Q: What does r²SCAN+rVV10//rev-vdW-DF2 give for the surface reaction SiH2Cl2* → SiHCl2* + H* on NiSi (111), Ni/Si-terminated, carrying 1.9 Cp per nm² beforehand (cell cross-section 1.54 nm^2) (remark: the same calculation in rev-vdW-DF2 missed its lab check on clean surfaces' barriers; getting through the layer probably has a higher barrier; no saddle, as the path falls straight to the products; the top lies below the separated reactants or products)?
A: The ΔE from the separately adsorbed products to the top of the proposed path is 1.45 eV and the barrier along the proposed path, relative to the gas-phase reactant is -0.57 eV.

Q: What does optB88-vdW//rev-vdW-DF2 give for the elementary step N2O* → NO* + N* on N(CH3)2-covered Mo(110) with 4.5 preadsorbed N(CH3)2 per nm² (cell cross-section 1.12 nm^2) (remark: the same calculation in rev-vdW-DF2 missed its lab check on clean surfaces' barriers; the layer rearranges into a higher form than its reference, and a lower one may exist; no saddle, as the path falls straight to the products)?
A: The ΔE from the separately adsorbed products to the top of the proposed path is 2.53 eV.